Relaxed structures from a DFT study of interstitial Si at the C core of the Frank partial of vacancy type in SiC (P63mc)

They can include metastable forms and reference structures, such as a clean host or a free molecule. Learned potentials proposed many of the starting structures, and made any amorphous part.

The defect in the dipole's cell (C360Si361), relaxed in r2SCAN:
721
Lattice="15.9459 -19.0004 0.0069 16.0182 19.0004 0.1043 0 0 12.3107" pbc="T T T"
C 15.934 -9.074 0.035
C 21.25 -8.991 0.05
Si 14.177 -8.368 0.03
Si 19.47 -8.431 0.049
Si 10.667 -5.595 0.024
Si 7.172 -2.659 0.038
C 9.013 2.958 0.045
C 14.197 -6.49 0.055
C 19.48 -6.545 0.071
Si 15.982 -5.93 0.069
Si 21.235 -5.864 0.073
C 16.036 -4.06 0.101
C 21.255 -3.999 0.092
C 10.727 -3.745 0.058
Si 17.8 -3.438 0.106
Si 12.564 -3.342 0.096
C 17.887 -1.566 0.142
C 12.747 -1.517 0.149
Si 16.149 -0.937 0.148
Si 21.365 -0.914 0.147
C 14.302 3.411 0.138
C 19.497 3.42 0.148
Si 10.761 3.787 0.109
Si 21.251 3.988 0.144
Si 16.04 4.056 0.138
C 10.699 5.631 0.089
Si 7.112 5.757 0.052
C 21.277 5.848 0.109
C 16.014 5.929 0.114
Si 12.467 6.387 0.101
Si 17.773 6.568 0.112
C 7.123 7.662 0.054
C 12.47 8.261 0.087
C 17.767 8.459 0.093
Si 10.659 8.686 0.076
Si 15.991 9.077 0.089
Si 11.052 -0.867 0.186
C 11.138 0.934 0.198
C 16.143 0.929 0.176
Si 9.355 1.177 0.166
Si 14.41 1.549 0.178
Si 19.547 1.55 0.213
C 7.252 -0.798 0.261
C 21.282 0.915 0.298
C 25.258 0.46 1.348
C 4.314 -0.397 1.426
Si 6.09 0.14 1.425
Si 0.762 0.321 1.448
C 16.769 -16.755 1.484
C 18.61 -14.199 1.526
C 13.229 -14.039 1.509
Si 15.027 -13.489 1.521
Si 20.399 -13.51 1.548
C 15.039 -11.571 1.548
C 9.73 -11.104 1.53
Si 13.284 -10.825 1.544
C 7.942 -8.4 1.524
C 6.15 -5.709 1.511
Si 7.969 -5.29 1.536
C 8.012 -3.421 1.55
C 2.583 -2.93 1.476
Si 4.397 -2.357 1.475
Si 24.231 -1.104 1.539
Si 27.181 0.53 1.486
C 6.308 2.264 1.487
Si 2.649 2.878 1.486
C 20.396 -11.582 1.571
Si 18.603 -10.993 1.563
C 18.596 -9.094 1.582
C 13.266 -8.934 1.563
C 23.922 -8.744 1.597
Si 16.828 -8.456 1.58
Si 22.116 -8.302 1.594
Si 11.514 -8.156 1.552
C 16.845 -6.568 1.604
C 22.117 -6.435 1.608
C 11.522 -6.276 1.573
Si 18.61 -5.936 1.613
Si 13.34 -5.836 1.598
Si 23.864 -5.71 1.599
C 18.65 -4.064 1.638
C 13.402 -3.986 1.638
C 23.844 -3.89 1.597
Si 15.188 -3.419 1.645
Si 20.4 -3.404 1.639
Si 9.863 -3.112 1.617
Si 25.497 -2.978 1.593
C 29.1 -2.936 1.574
C 30.874 -0.31 1.552
C 27.361 2.519 1.571
Si 29.182 3.025 1.585
Si 8.04 3.287 1.607
Si 23.878 3.798 1.58
C 8.023 5.214 1.597
C 23.932 5.644 1.596
C 13.375 5.846 1.646
Si 25.753 6 1.611
Si 9.775 6.102 1.626
Si 15.129 6.537 1.649
Si 20.416 6.504 1.646
C 9.794 7.986 1.615
Si 7.979 8.379 1.596
C 15.124 8.422 1.631
C 20.416 8.385 1.63
Si 23.992 8.715 1.623
Si 13.33 8.944 1.625
Si 18.652 9.068 1.631
C 13.317 10.842 1.607
C 18.632 10.961 1.617
Si 11.508 11.299 1.599
Si 22.192 11.393 1.623
Si 16.849 11.623 1.611
C 11.491 13.213 1.59
C 16.821 13.542 1.595
Si 13.21 14.085 1.585
Si 18.613 14.149 1.598
Si 14.958 16.75 1.568
C 15.293 -1.555 1.686
C 20.499 -1.544 1.679
C 10.096 -1.325 1.702
Si 13.564 -0.92 1.705
Si 18.742 -0.938 1.686
C 13.582 0.926 1.726
C 18.707 0.927 1.741
Si 16.971 1.561 1.715
C 11.68 3.335 1.67
C 16.902 3.438 1.68
C 22.094 3.358 1.688
Si 13.416 3.994 1.671
Si 18.646 4.054 1.682
C 18.643 5.929 1.655
Si 8.544 -0.278 1.773
Si 11.844 1.521 1.756
Si 22.173 1.513 1.875
C 6.959 -0.656 2.842
Si 24.479 1.274 2.834
C 14.031 -16.694 3.017
Si 15.862 -16.099 3.028
Si 5.278 -4.996 3.041
C 5.278 -3.08 3.023
Si 7.096 -2.586 3.008
C 1.657 -0.336 2.997
C 28.051 -0.272 3.049
Si 3.475 0.29 2.986
C 3.559 2.229 3.021
Si 5.384 2.909 3.033
C 15.907 -14.173 3.056
Si 17.705 -13.554 3.067
Si 12.379 -13.3 3.053
C 17.713 -11.635 3.095
C 12.382 -11.388 3.079
Si 15.939 -10.969 3.092
Si 21.261 -10.88 3.116
Si 10.637 -10.577 3.073
C 15.934 -9.074 3.112
C 21.251 -8.993 3.127
C 10.602 -8.689 3.087
Si 14.177 -8.368 3.108
Si 19.471 -8.432 3.126
Si 24.796 -8.039 3.137
Si 8.847 -7.875 3.071
C 14.198 -6.491 3.133
C 19.481 -6.545 3.148
C 24.798 -6.169 3.137
C 8.837 -5.991 3.073
Si 15.983 -5.931 3.146
Si 21.235 -5.864 3.15
Si 10.665 -5.602 3.124
Si 26.518 -5.269 3.135
Si 22.993 -3.316 3.135
C 26.49 -3.341 3.13
Si 28.151 -2.336 3.108
C 23.161 -1.42 3.109
Si 29.946 0.353 3.088
C 24.697 3.092 3.098
Si 26.541 3.323 3.119
C 5.372 4.876 3.077
C 26.599 5.244 3.145
Si 7.111 5.747 3.127
Si 23.075 6.325 3.147
C 7.123 7.656 3.13
C 10.661 10.564 3.139
Si 14.169 11.55 3.145
C 14.136 13.489 3.129
C 19.498 13.474 3.141
Si 15.913 14.179 3.131
C 15.879 16.107 3.115
Si 17.693 16.736 3.116
C 16.036 -4.061 3.178
C 21.256 -3.999 3.169
C 10.719 -3.75 3.176
Si 17.799 -3.438 3.183
Si 12.552 -3.342 3.184
C 17.885 -1.565 3.219
C 12.691 -1.513 3.246
Si 16.145 -0.936 3.225
Si 21.366 -0.914 3.223
C 8.998 2.91 3.185
C 14.3 3.411 3.214
C 19.498 3.42 3.225
Si 10.737 3.764 3.203
Si 21.252 3.988 3.222
Si 16.038 4.056 3.214
C 10.691 5.618 3.173
C 21.277 5.848 3.187
C 16.013 5.929 3.192
Si 12.46 6.381 3.18
Si 17.773 6.568 3.191
C 23.075 8.197 3.16
C 12.468 8.257 3.165
C 17.767 8.458 3.174
Si 10.658 8.683 3.154
Si 21.318 8.946 3.169
Si 15.991 9.074 3.169
C 21.295 10.831 3.164
C 15.969 10.976 3.153
Si 19.523 11.565 3.156
Si 10.967 -0.871 3.261
C 11.04 0.919 3.304
C 16.139 0.93 3.251
Si 14.402 1.55 3.254
Si 19.55 1.55 3.288
C 21.285 0.915 3.375
Si 9.207 1.074 3.483
Si 6.264 0.191 4.378
C 25.258 0.46 4.426
Si 4.417 -2.33 4.545
C 4.419 -0.372 4.492
Si 0.751 0.32 4.537
C 16.765 -16.754 4.565
C 18.607 -14.196 4.603
C 13.228 -14.039 4.588
Si 15.026 -13.488 4.598
Si 20.396 -13.509 4.62
C 15.039 -11.571 4.625
C 20.395 -11.58 4.646
C 9.729 -11.104 4.609
Si 18.602 -10.992 4.639
Si 13.284 -10.825 4.622
C 13.266 -8.935 4.641
C 7.94 -8.402 4.606
Si 11.516 -8.158 4.633
C 6.155 -5.693 4.585
Si 7.963 -5.245 4.585
C 7.98 -3.339 4.556
C 2.596 -2.917 4.554
Si 24.232 -1.104 4.616
C 30.867 -0.31 4.637
Si 27.181 0.53 4.565
C 6.329 2.284 4.559
C 27.361 2.519 4.649
Si 2.646 2.88 4.563
C 18.596 -9.093 4.659
C 23.922 -8.744 4.673
Si 16.828 -8.456 4.657
Si 22.116 -8.301 4.67
C 16.845 -6.568 4.681
C 22.117 -6.434 4.686
C 11.527 -6.281 4.657
Si 18.611 -5.936 4.689
Si 13.343 -5.836 4.676
Si 23.864 -5.71 4.677
C 18.651 -4.064 4.714
C 13.405 -3.987 4.715
C 23.844 -3.89 4.674
Si 15.189 -3.419 4.721
Si 20.401 -3.404 4.715
Si 9.808 -3.021 4.694
Si 25.497 -2.978 4.671
C 29.098 -2.937 4.654
Si 29.181 3.025 4.664
Si 8.029 3.321 4.692
C 11.685 3.324 4.745
Si 23.878 3.798 4.659
Si 13.417 3.992 4.747
C 8.019 5.231 4.684
C 23.932 5.644 4.674
C 13.374 5.843 4.724
C 18.644 5.929 4.733
Si 25.753 6 4.689
Si 9.773 6.104 4.704
Si 15.128 6.536 4.727
Si 20.417 6.504 4.725
C 9.794 7.986 4.694
Si 7.978 8.379 4.672
C 15.122 8.422 4.711
C 20.416 8.385 4.712
Si 23.991 8.714 4.704
Si 13.329 8.942 4.703
Si 18.653 9.07 4.712
C 13.316 10.841 4.686
C 18.634 10.966 4.7
Si 11.508 11.298 4.677
Si 22.196 11.4 4.701
Si 16.851 11.627 4.69
C 11.491 13.213 4.668
C 16.826 13.547 4.675
Si 13.209 14.085 4.665
Si 18.621 14.159 4.675
Si 14.955 16.75 4.65
C 15.288 -1.554 4.759
C 20.501 -1.544 4.755
C 9.938 -1.18 4.842
Si 13.559 -0.918 4.773
Si 18.745 -0.937 4.76
C 13.58 0.927 4.796
C 18.711 0.927 4.815
Si 11.838 1.507 4.822
Si 16.976 1.562 4.786
C 16.904 3.439 4.755
C 22.094 3.358 4.765
Si 18.648 4.054 4.759
Si 22.174 1.514 4.953
C 8.757 -0.077 5.134
C 7.27 -0.549 5.723
Si 24.478 1.274 5.911
Si 7.172 -2.507 6.042
Si 3.527 0.304 6.041
C 14.031 -16.692 6.096
Si 15.861 -16.096 6.106
C 15.905 -14.171 6.133
Si 17.703 -13.55 6.143
Si 12.379 -13.298 6.131
Si 8.845 -7.855 6.142
C 8.832 -5.956 6.134
Si 5.307 -4.953 6.115
C 5.335 -3.007 6.09
C 1.689 -0.326 6.067
C 28.05 -0.271 6.129
C 3.57 2.242 6.093
Si 5.39 2.926 6.098
C 5.37 4.889 6.15
C 17.711 -11.632 6.171
C 12.381 -11.386 6.157
Si 15.938 -10.968 6.169
Si 21.258 -10.872 6.191
Si 10.635 -10.573 6.151
C 15.934 -9.073 6.19
C 21.249 -8.988 6.203
C 10.598 -8.684 6.164
Si 14.178 -8.368 6.185
Si 19.47 -8.43 6.203
Si 24.796 -8.037 6.214
C 14.2 -6.491 6.21
C 19.481 -6.544 6.225
C 24.797 -6.168 6.215
Si 15.984 -5.93 6.223
Si 21.235 -5.864 6.227
Si 10.662 -5.575 6.189
Si 26.518 -5.269 6.213
C 21.256 -3.999 6.246
C 10.71 -3.709 6.23
Si 22.993 -3.316 6.212
C 26.49 -3.34 6.209
Si 28.151 -2.335 6.187
C 23.161 -1.42 6.186
Si 29.945 0.355 6.169
C 8.995 2.874 6.25
C 24.697 3.092 6.176
Si 26.541 3.324 6.198
C 26.599 5.245 6.223
C 10.689 5.611 6.249
Si 7.106 5.763 6.205
Si 23.075 6.326 6.226
C 7.12 7.667 6.209
C 23.075 8.199 6.241
C 12.467 8.256 6.243
Si 10.658 8.685 6.231
Si 21.32 8.952 6.248
Si 15.991 9.077 6.247
C 10.661 10.566 6.217
C 21.3 10.841 6.242
C 15.97 10.979 6.232
Si 14.171 11.552 6.223
Si 19.534 11.582 6.234
C 14.14 13.492 6.207
C 19.521 13.502 6.218
Si 15.92 14.185 6.209
C 15.889 16.114 6.193
Si 17.709 16.747 6.193
C 16.039 -4.061 6.253
Si 17.802 -3.438 6.259
Si 12.553 -3.337 6.253
C 17.89 -1.566 6.292
C 12.702 -1.51 6.315
Si 10.99 -0.866 6.346
Si 16.153 -0.936 6.294
Si 21.367 -0.914 6.3
C 16.149 0.93 6.319
Si 14.418 1.553 6.317
C 14.307 3.413 6.287
C 19.498 3.42 6.302
Si 10.743 3.753 6.273
Si 21.252 3.988 6.3
Si 16.043 4.058 6.289
C 21.277 5.848 6.265
C 16.015 5.931 6.269
Si 12.46 6.379 6.257
Si 17.774 6.57 6.269
C 17.768 8.461 6.253
C 11.066 0.925 6.39
Si 19.551 1.55 6.365
C 21.285 0.915 6.452
Si 9.246 1.036 6.514
Si 6.349 0.255 7.362
C 4.486 -0.346 7.539
C 25.257 0.461 7.504
C 16.771 -16.75 7.64
C 8.002 -3.311 7.625
C 2.624 -2.898 7.629
Si 4.455 -2.299 7.615
Si 0.774 0.326 7.609
Si 27.179 0.531 7.643
C 6.341 2.322 7.625
Si 2.649 2.887 7.634
C 18.607 -14.19 7.678
C 13.229 -14.038 7.666
Si 15.026 -13.486 7.676
Si 20.389 -13.489 7.688
C 15.038 -11.569 7.703
C 20.392 -11.568 7.719
C 9.728 -11.102 7.686
Si 18.6 -10.986 7.716
Si 13.283 -10.823 7.7
C 18.594 -9.09 7.736
C 13.264 -8.931 7.718
Si 16.827 -8.454 7.735
C 7.943 -8.387 7.68
Si 22.115 -8.3 7.748
Si 11.512 -8.149 7.707
C 11.521 -6.266 7.726
Si 13.342 -5.834 7.75
C 6.164 -5.672 7.661
Si 7.971 -5.219 7.658
Si 25.496 -2.977 7.749
C 29.104 -2.934 7.731
Si 24.231 -1.104 7.695
C 30.881 -0.306 7.713
C 27.361 2.52 7.727
Si 29.181 3.027 7.742
Si 23.878 3.799 7.736
Si 7.978 8.386 7.748
C 11.492 13.215 7.746
Si 13.212 14.088 7.742
Si 14.964 16.755 7.728
C 23.922 -8.739 7.751
C 16.845 -6.566 7.759
C 22.116 -6.433 7.764
Si 18.61 -5.935 7.767
Si 23.863 -5.709 7.755
C 18.652 -4.063 7.792
C 13.406 -3.986 7.785
C 23.843 -3.89 7.753
Si 15.193 -3.42 7.795
Si 20.401 -3.404 7.793
Si 9.826 -3.007 7.774
C 15.306 -1.556 7.828
C 20.502 -1.545 7.832
Si 13.586 -0.915 7.838
Si 18.746 -0.938 7.836
Si 8.039 3.333 7.752
C 11.701 3.334 7.816
C 16.905 3.439 7.832
C 22.094 3.358 7.844
Si 13.429 3.999 7.821
Si 18.649 4.055 7.836
C 8.023 5.237 7.752
C 23.932 5.644 7.752
C 13.379 5.848 7.8
C 18.645 5.93 7.81
Si 25.752 6.002 7.767
Si 9.776 6.108 7.778
Si 15.132 6.54 7.803
Si 20.417 6.507 7.802
C 9.794 7.989 7.77
C 15.124 8.424 7.788
C 20.417 8.388 7.788
Si 23.993 8.722 7.78
Si 13.329 8.944 7.779
Si 18.655 9.076 7.788
C 13.317 10.843 7.763
C 18.639 10.976 7.775
Si 11.508 11.301 7.754
Si 22.201 11.416 7.777
Si 16.856 11.634 7.767
C 16.838 13.556 7.751
Si 18.636 14.175 7.753
C 9.974 -1.17 7.922
C 13.617 0.929 7.858
C 18.712 0.926 7.891
Si 11.892 1.522 7.878
Si 16.978 1.562 7.861
Si 22.172 1.513 8.032
C 8.784 -0.065 8.146
C 7.325 -0.537 8.682
Si 24.477 1.275 8.99
Si 7.192 -2.473 9.121
C 1.718 -0.318 9.139
Si 3.567 0.32 9.107
C 14.033 -16.691 9.172
Si 15.864 -16.095 9.182
C 15.908 -14.17 9.211
Si 17.706 -13.55 9.222
Si 12.379 -13.297 9.209
C 17.714 -11.631 9.25
C 12.381 -11.384 9.234
Si 15.939 -10.967 9.247
Si 10.634 -10.571 9.227
C 10.597 -8.68 9.239
Si 8.845 -7.846 9.219
C 8.833 -5.942 9.213
Si 5.318 -4.939 9.194
C 5.357 -2.985 9.167
C 28.052 -0.27 9.204
Si 29.948 0.356 9.243
C 3.578 2.257 9.164
Si 5.375 2.987 9.151
C 5.365 4.921 9.213
Si 21.256 -10.872 9.269
C 15.934 -9.073 9.267
C 21.248 -8.987 9.282
Si 14.177 -8.367 9.262
Si 19.469 -8.429 9.281
Si 24.796 -8.036 9.292
C 14.198 -6.49 9.286
C 19.48 -6.543 9.304
C 24.797 -6.167 9.293
Si 15.984 -5.93 9.3
Si 21.234 -5.863 9.306
Si 10.665 -5.569 9.265
Si 26.518 -5.268 9.291
C 16.039 -4.061 9.33
C 21.255 -3.998 9.325
C 10.717 -3.704 9.308
Si 17.802 -3.438 9.336
Si 12.564 -3.338 9.328
Si 22.992 -3.316 9.291
C 26.49 -3.339 9.286
Si 28.152 -2.334 9.263
C 23.16 -1.42 9.265
C 9.013 2.9 9.308
C 24.697 3.092 9.254
Si 26.541 3.324 9.275
Si 10.762 3.768 9.345
C 26.599 5.246 9.301
C 10.696 5.62 9.324
Si 7.106 5.779 9.273
C 21.277 5.849 9.342
C 16.016 5.931 9.346
Si 23.075 6.328 9.302
Si 12.466 6.383 9.334
Si 17.775 6.57 9.345
C 7.12 7.676 9.282
C 23.075 8.202 9.315
C 12.468 8.259 9.32
C 17.768 8.462 9.327
Si 10.659 8.688 9.307
Si 21.321 8.955 9.323
Si 15.992 9.08 9.323
C 10.661 10.567 9.293
C 21.303 10.846 9.317
C 15.972 10.983 9.307
Si 14.173 11.554 9.299
Si 19.538 11.588 9.311
C 14.144 13.496 9.283
C 19.531 13.513 9.297
Si 15.926 14.19 9.285
C 15.902 16.12 9.27
Si 17.73 16.755 9.27
C 17.893 -1.566 9.37
C 12.75 -1.516 9.378
Si 11.061 -0.861 9.404
Si 16.157 -0.937 9.372
Si 21.365 -0.914 9.379
C 11.148 0.933 9.425
C 16.156 0.929 9.399
Si 19.548 1.55 9.444
Si 14.428 1.553 9.395
C 14.309 3.413 9.365
C 19.497 3.42 9.381
Si 21.252 3.988 9.378
Si 16.045 4.058 9.368
C 21.282 0.915 9.531
Si 9.36 1.091 9.482
Si 6.315 0.472 10.34
C 4.528 -0.32 10.634
C 25.257 0.461 10.582
C 16.773 -16.75 10.715
C 13.229 -14.038 10.743
C 6.166 -5.674 10.74
Si 7.974 -5.214 10.746
C 8.001 -3.286 10.742
C 2.639 -2.889 10.71
Si 4.489 -2.297 10.705
Si 0.771 0.326 10.677
Si 27.181 0.531 10.719
C 6.317 2.418 10.675
Si 2.654 2.885 10.714
C 18.612 -14.193 10.758
Si 15.027 -13.487 10.754
Si 20.398 -13.502 10.777
C 15.039 -11.57 10.781
C 20.397 -11.576 10.803
C 9.729 -11.101 10.763
Si 18.602 -10.99 10.796
Si 13.284 -10.824 10.777
C 18.595 -9.092 10.815
C 13.266 -8.933 10.795
C 23.921 -8.741 10.83
Si 16.827 -8.455 10.813
C 7.943 -8.39 10.754
Si 22.115 -8.3 10.827
Si 11.514 -8.154 10.781
C 16.844 -6.567 10.837
C 22.116 -6.434 10.842
C 11.525 -6.277 10.797
Si 18.609 -5.935 10.846
Si 13.343 -5.836 10.827
Si 23.863 -5.709 10.833
C 23.843 -3.89 10.83
Si 25.496 -2.977 10.827
C 29.103 -2.934 10.806
Si 24.231 -1.104 10.772
C 30.88 -0.306 10.783
C 27.361 2.52 10.804
Si 29.182 3.027 10.819
Si 8.042 3.37 10.807
Si 23.878 3.799 10.814
C 8.021 5.258 10.818
C 23.932 5.645 10.829
Si 25.753 6.002 10.844
C 9.795 7.994 10.846
Si 7.978 8.384 10.828
C 13.317 10.844 10.839
C 18.638 10.971 10.848
Si 11.508 11.3 10.832
Si 16.856 11.634 10.843
C 11.492 13.214 10.822
C 16.839 13.559 10.827
Si 13.212 14.088 10.818
Si 18.639 14.177 10.831
Si 14.963 16.755 10.801
C 18.65 -4.063 10.871
C 13.409 -3.987 10.864
Si 15.195 -3.42 10.874
Si 20.4 -3.404 10.872
Si 9.838 -2.997 10.855
C 15.313 -1.558 10.909
C 20.5 -1.544 10.912
Si 13.594 -0.918 10.922
Si 18.742 -0.938 10.918
C 13.626 0.926 10.94
Si 16.973 1.56 10.946
C 11.702 3.335 10.896
C 16.902 3.437 10.913
C 22.094 3.358 10.921
Si 13.431 3.999 10.9
Si 18.647 4.054 10.915
C 13.38 5.849 10.878
C 18.644 5.929 10.888
Si 9.779 6.116 10.854
Si 15.133 6.539 10.88
Si 20.416 6.505 10.879
C 15.124 8.424 10.864
C 20.416 8.387 10.862
Si 23.993 8.721 10.855
Si 13.331 8.946 10.857
Si 18.654 9.074 10.862
Si 22.203 11.413 10.854
C 10.077 -1.163 10.962
C 8.977 -0.007 10.976
C 18.708 0.926 10.973
Si 11.907 1.523 10.957
Si 22.171 1.513 11.11
C 7.611 -0.23 11.338
Si 24.478 1.274 12.067
C 14.033 -16.692 12.249
C 1.687 -0.326 12.205
Si 3.522 0.312 12.185
C 3.571 2.241 12.248
Si 15.864 -16.097 12.259
C 15.908 -14.172 12.288
Si 17.707 -13.553 12.301
Si 12.379 -13.299 12.286
C 17.714 -11.634 12.328
C 12.382 -11.386 12.312
Si 15.939 -10.969 12.325
Si 10.636 -10.573 12.305
C 10.6 -8.684 12.317
Si 8.845 -7.86 12.296
C 8.833 -5.964 12.294
Si 5.291 -4.982 12.277
C 5.32 -3.056 12.267
Si 28.152 -2.335 12.339
C 23.16 -1.42 12.343
C 28.052 -0.271 12.281
Si 29.949 0.355 12.318
Si 5.386 2.926 12.266
C 24.697 3.092 12.331
C 5.375 4.886 12.311
C 15.89 16.114 12.343
Si 17.712 16.746 12.341
Si 21.26 -10.878 12.351
Si 24.796 -8.038 12.37
C 24.798 -6.168 12.37
Si 26.518 -5.269 12.368
Si 22.992 -3.316 12.368
C 26.49 -3.34 12.363
Si 26.541 3.324 12.352
C 26.599 5.245 12.378
Si 23.075 6.326 12.379
C 23.075 8.199 12.391
Si 21.319 8.949 12.398
C 10.661 10.566 12.372
C 21.298 10.837 12.39
C 15.97 10.979 12.382
Si 14.171 11.552 12.376
Si 19.528 11.572 12.388
C 14.14 13.492 12.36
C 19.509 13.485 12.376
Si 15.92 14.184 12.362
